Calculated properties

Compound; Symmetry; Case; Method; Remark; Result; measured
monoclinic ordered Sn₀.₅Ge₀.₅Se₀.₂₅Te₀.₇₅; Pm; Bi on the Sn site (8-fold site), site fraction 1/8; r²SCAN+rVV10; -; substitution energy 0.8 eV; -
trigonal ordered Ge₀.₇₅Sn₀.₂₅(10-10) surface; P-3m1; 3.6 Å slab, dangling bonds saturated with H; PBEsol; -; ionization energy 4.7 eV; -
Rh2O3(II)-type indium(III) oxide(100) surface; -; 8.0 Å slab; PBEsol; -; ionization energy 5.9 eV; In2O3 (Ia-3): ionisation energy = 8.15 eV
monoclinic SbNbSe₄; P2/m; nanosheet, 1-layer-thick film; PBE; doubtful: it includes the strain energy of another functional's geometry; formation energy -0.5 eV per atom; -
titanium (Ti); -; (0001)-oriented slab, ~14 Å thick, outermost Ti replaced by Nb; PBE; -; "mean distance to the nearest neighbour 2.882 Å; height between the outermost atoms 11.76 Å; distance from a replaced site to the nearest atom of the rest of the film 2.910 Å"; -
Na₂HgO₂; -; (110)-oriented slab, ~7 Å thick, outermost Hg replaced by Pb; LAK; -; ionization energy 4.5 eV; -
Ga5PAs4; R3m; -; PBEsol; -; electron effective mass 0.04 electron masses; -
TaGeSi; P3212; (0001) surface, 6.6 Å film; PBEsol; -; density of states within about 0.2 eV of the Fermi level 0.776 states/eV per atom; -